Calculated properties

* Al₂Cd₃Ge₃O₁₂ garnet: DFT-HSE06 theoretical band gap 4.17 eV
* V5Ge2B in I4/mcm: DFT-r2SCAN theoretical band gap 0.00 eV
* CsNd3Se4 in P63/mmc: r2SCAN+rVV10 (remark: 4f levels left out) theoretical band gap 0.00 eV
* CaFe2O4-type La₂BaO₄: DD-r2SCANH with spin-orbit coupling theoretical band gap 5.43 eV
* MgAg₂SiTe₄ in I4̄2m, no. 121: DFT-HSE06 theoretical band gap 1.42 eV
* Al₂SiS in I4̄2d, no. 122: an optimally tuned hybrid theoretical band gap 1.90 eV
* Ga₂Na₂GeS₆ in Fdd2, no. 43: DD-r2SCANH with spin-orbit coupling theoretical band gap 4.74 eV [lab value: band gap = 3.29 eV (orthorhombic)]
* Lu2SiI2 in R-3m: DFT-HSE06 theoretical band gap 0.48 eV
* Pb4SnTeS4 in R3m: DFT-HSE06 theoretical band gap 0.63 eV
* InHf₃N in Pm3̄m, no. 221: DFT-r2SCAN theoretical band gap 0.00 eV
* SnPbS₃ in Pnma, no. 62: HSE06+D3 theoretical band gap 1.46 eV [lab value: band gap = 1.05 eV (orthorhombic)]
* W₃Nb₅ in R3̄m, no. 166: DFT-r2SCAN theoretical band gap 0.00 eV